We ran r2SCAN+D3(BJ)-ATM on Cs2VF4 (space group I4/mmm) (remark: not the ground state; doubtful: it includes the strain energy of another functional's geometry) and found that its formation energy is -3.05 eV per atom.
When InZr2N (space group R-3m, No. 166) is calculated with DFT-PBEsol, the formation energy is -1.19 eV per atom.
When Sn2ZnO3 (space group Pmmn) is calculated with optB86b-vdW (remark: doubtful: it includes the strain energy of another functional's geometry), the formation energy is -1.33 eV per atom.
We ran N12 on Ga2InMgAu4Y8 (space group P2/m, No. 10) (remark: doubtful: it includes the strain energy of another functional's geometry) and found that its formation energy is -0.58 eV per atom.
When MnFe2Ni2 (space group R-3m) is calculated with PET-OMat-S (machine-learned potential), the formation energy is 0.08 eV per atom.
When Hf2RhAl3 (space group R-3m) is calculated with DFT-PBEsol, the formation energy is -0.67 eV per atom.
When In4Ag5 (space group P-1, No. 2) is calculated with hybrid DFT (HSE06) (remark: doubtful: it includes the strain energy of another functional's geometry), the formation energy is -0.02 eV per atom.
We ran MS-PBEl on Sn2Mg6O (space group P-3m1, No. 164) (remark: doubtful: it includes the strain energy of another functional's geometry) and found that its formation energy is -0.63 eV per atom.
We ran DFT-PBEsol on Pt2Ni2NbTa (space group Pmm2, No. 25) and found that its formation energy is -0.52 eV per atom.
When RbHS (R-3m) is measured, the formation enthalpy is -268.2 kJ/mol (298 K). When RbHS (space group R3m) is calculated with hybrid DFT (HSE06), the formation energy is -0.84 eV per atom.
We ran DFT-PBEsol on BaPdIn (space group P-62m) and found that its formation energy is -0.58 eV per atom.
When MoW2Ge3Si3 (space group I4mm, No. 107) is calculated with hybrid DFT (HSE06) (remark: doubtful: it includes the strain energy of another functional's geometry), the formation energy is -0.21 eV per atom.
We ran rVV10 on Zr4SnSe10 (space group C2/m) and found that its formation energy is -1.09 eV per atom.
We ran r2SCAN-L on RhNi3Se8 (space group P-3m1) (remark: doubtful: it includes the strain energy of another functional's geometry) and found that its formation energy is -0.34 eV per atom.
When Sn2Hg3RbCsS8 (space group P1, No. 1) is calculated with MACE-MPA-0 (machine-learned potential) (remark: doubtful: it relaxed to a cell whose proportions differ from the given one's by over 8%), the formation energy is -0.53 eV per atom.
We ran N12 on a 2D slab of Sn2CaS5 (space group Pmmn, No. 59) (1 monolayer) (remark: doubtful: it includes the strain energy of another functional's geometry) and found that its formation energy is -0.71 eV per atom.